According to r2SCAN, a neutral niobium-site vacancy (VNb) in TiNbN2 (#123) (Nb-rich) has an E_f of 0.5 eV.
At the r²SCAN+rVV10 level, a neutral selenium-site vacancy (v_Se) in 1T-vanadium diselenide (Se-rich) shows an E_f of 1.0 eV.
At the r2SCAN level, a neutral molybdenum-site vacancy (VMo) in GaMo4S8 (#216) (Mo-rich) shows an E_f of 2.9 eV.
At the r2SCAN level, a neutral palladium-site vacancy (VPd) in Pd8Te (#139) (8h position, fractional coordinates 0.33, 0.33, 0, under palladium-rich conditions) shows an E_f of 0.7 eV.
According to r2SCAN, a neutral hafnium-site vacancy (VHf) in C49 hafnium disilicide (Hf-rich) has an E_f of 3.1 eV.
According to r2SCAN, a neutral Li vacancy in Li3Nb4O12 (P1) (site 1a at 0.73 0.77 0.74, Li-rich) has an E_f of 5.1 eV.
According to r²SCAN+rVV10, a neutral zirconium-site vacancy (VZr) in zirconium molybdate (#164) (Zr-rich) has an E_f of 14.2 eV.
At the r2SCAN level, a neutral P vacancy in Zr2CoP (P21/m) (P-rich) shows an E_f of 4.4 eV.
At the r2SCAN level, a neutral Ge vacancy in IrGe (Pnma) (Ge-rich) (remark: ends as Ir on Ge's site beside a vacancy of Ir) shows an E_f of 3.0 eV.
According to r2SCAN, a neutral oxygen-site vacancy (VO) in Ca3MoO6 (#14) (4e site (0.17, 0.18, 0.45), under O-rich conditions) has an E_f of 4.8 eV.
According to r2SCAN, a neutral F vacancy in BaCu(CO3)F2 (Pbcm) (F-rich) has an E_f of 4.0 eV.
According to r2SCAN, a neutral indium-site vacancy (VIn) in Heusler YAu2In (In-rich) (remark: ends as Au on In's site beside a vacancy of Au) has an E_f of 1.2 eV.